DFT results

r2SCAN+rVV10 predicts that intermetallic Pd2PtBi4 (C2/m, No. 12) has a mean Bader effective charge Q_B of Pd of -0.47 e, a mean Bader effective charge Q_B of Pt of -0.79 e and a mean Bader effective charge Q_B of Bi of 0.43 e.

r2SCAN+rVV10 gives C15H13N3OS2 (P-1, No. 2) a mean Bader effective charge Q_B of C of 0.22 e, a mean Bader effective charge Q_B of H of 0.11 e, a mean Bader effective charge Q_B of O of -1.23 e, a mean Bader effective charge Q_B of N of -1.31 e and a mean Bader effective charge Q_B of S of 0.23 e.

r²SCAN predicts that the titanium nickel antimonide Ti2Ni9Sb (P4/mmm, No. 123) has a mean Bader effective charge Q_B of Ti of 1.46 e, a mean Bader effective charge Q_B of Ni of -0.36 e and a mean Bader effective charge Q_B of Sb of 0.28 e.

r²SCAN gives the barium gold nitride Ba8Au3N (C222, No. 21) a mean Bader effective charge Q_B of Ba of 0.87 e, a mean Bader effective charge Q_B of Au of -1.70 e and a mean Bader effective charge Q_B of N of -1.88 e.

r²SCAN gives the strontium iridium oxide SrIrO3 (C2/c, No. 15) a mean Bader effective charge Q_B of Sr of 1.67 e, a mean Bader effective charge Q_B of Ir of 1.56 e and a mean Bader effective charge Q_B of O of -1.08 e.

r²SCAN predicts that intermetallic YIrSn (P-62m, No. 189) has a mean Bader effective charge Q_B of Y of 1.71 e, a mean Bader effective charge Q_B of Ir of -1.80 e and a mean Bader effective charge Q_B of Sn of 0.08 e.

r²SCAN predicts that Y2HfFe9 (R-3m) has a mean Bader effective charge Q_B of Y of 1.42 e, a mean Bader effective charge Q_B of Hf of 1.51 e and a mean Bader effective charge Q_B of Fe of -0.48 e.

r²SCAN predicts that Cu3AsSe4 (Pmn21, No. 31) has a mean Bader effective charge Q_B of Cu of 0.44 e, a mean Bader effective charge Q_B of As of 0.56 e and a mean Bader effective charge Q_B of Se of -0.47 e.

r²SCAN gives CaGdAl3O7 (P21) a mean Bader effective charge Q_B of Ca of 1.64 e, a mean Bader effective charge Q_B of Gd of 2.23 e, a mean Bader effective charge Q_B of Al of 2.55 e and a mean Bader effective charge Q_B of O of -1.65 e.

r2SCAN+rVV10 predicts that C12H9ClN2O4 (P-1, No. 2) has a mean Bader effective charge Q_B of C of 0.17 e, a mean Bader effective charge Q_B of H of 0.16 e, a mean Bader effective charge Q_B of O of -1.05 e, a mean Bader effective charge Q_B of N of -1.32 e and a mean Bader effective charge Q_B of Cl of 3.29 e.

r²SCAN predicts that the calcium nickel palladium silicide CaNiPdSi2 (I-4m2, No. 119) has a mean Bader effective charge Q_B of Ca of 1.40 e, a mean Bader effective charge Q_B of Ni of -0.36 e, a mean Bader effective charge Q_B of Pd of -1.02 e and a mean Bader effective charge Q_B of Si of -0.01 e.

r²SCAN gives intermetallic Ba2Au (Fm-3m, No. 225) a mean Bader effective charge Q_B of Ba of 1.00 e and a mean Bader effective charge Q_B of Au of -1.99 e.

r²SCAN predicts that the rubidium titanium oxide Rb6Ti2O7 (P21/c, No. 14) has a mean Bader effective charge Q_B of Rb of 0.84 e, a mean Bader effective charge Q_B of Ti of 2.15 e and a mean Bader effective charge Q_B of O of -1.33 e.

r²SCAN predicts that Sc4Ga2O (I4/mmm) has a mean Bader effective charge Q_B of Sc of 1.49 e, a mean Bader effective charge Q_B of Ga of -2.22 e and a mean Bader effective charge Q_B of O of -1.53 e.

r²SCAN predicts that the barium palladium arsenide BaPd3As2 (C2/m, No. 12) has a mean Bader effective charge Q_B of Ba of 1.28 e, a mean Bader effective charge Q_B of Pd of -0.20 e and a mean Bader effective charge Q_B of As of -0.34 e.

r²SCAN gives AmSrLiTeO6 (Pc, No. 7) a mean Bader effective charge Q_B of Li of 0.91 e, a mean Bader effective charge Q_B of Sr of 1.63 e, a mean Bader effective charge Q_B of Am of 2.13 e, a mean Bader effective charge Q_B of Te of 3.38 e and a mean Bader effective charge Q_B of O of -1.34 e.

r²SCAN predicts that intermetallic Ca2YIn9 (P4/mmm, No. 123) has a mean Bader effective charge Q_B of Ca of 1.29 e, a mean Bader effective charge Q_B of Y of 1.47 e and a mean Bader effective charge Q_B of In of -0.45 e.

r²SCAN gives the magnesium rhodium zinc boride Mg2Rh4Zn2B (I4/mmm, No. 139) a mean Bader effective charge Q_B of Mg of 1.61 e, a mean Bader effective charge Q_B of Rh of -0.91 e, a mean Bader effective charge Q_B of Zn of 0.23 e and a mean Bader effective charge Q_B of B of -0.03 e.

r²SCAN gives the cobalt ruthenium gallium germanide CoRuGaGe (F-43m, No. 216) a mean Bader effective charge Q_B of Co of -0.04 e, a mean Bader effective charge Q_B of Ru of -0.68 e, a mean Bader effective charge Q_B of Ga of 0.51 e and a mean Bader effective charge Q_B of Ge of 0.21 e.

r²SCAN predicts that SrZn3Al4 (P4/mmm) has a mean Bader effective charge Q_B of Sr of 1.34 e, a mean Bader effective charge Q_B of Zn of -1.50 e and a mean Bader effective charge Q_B of Al of 0.79 e.

r²SCAN gives the barium iron arsenide BaFe2As2 (I4/mmm, No. 139) a mean Bader effective charge Q_B of Ba of 1.35 e, a mean Bader effective charge Q_B of Fe of 0.53 e and a mean Bader effective charge Q_B of As of -1.20 e.

r²SCAN predicts that intermetallic V5Mo3 (Cmmm, No. 65) has a mean Bader effective charge Q_B of V of 0.41 e and a mean Bader effective charge Q_B of Mo of -0.68 e.

r2SCAN+U gives the cesium rubidium molybdenum fluoride CsRb2Mo3F12 (R-3m, No. 166) a mean Bader effective charge Q_B of Cs of 0.92 e, a mean Bader effective charge Q_B of Rb of 0.94 e, a mean Bader effective charge Q_B of Mo of 2.18 e and a mean Bader effective charge Q_B of F of -0.78 e.

r2SCAN+U gives TlCu4F7 (Immm) a mean Bader effective charge Q_B of Tl of 0.91 e, a mean Bader effective charge Q_B of Cu of 1.11 e and a mean Bader effective charge Q_B of F of -0.76 e.